DFT results

PBE+D3(BJ) run on Ca6SiGeO2 in Imm2 finished: enthalpy of mixing ΔH_mix from the Imma end members Ca3SiO and Ca3GeO = 0.241 meV atom⁻¹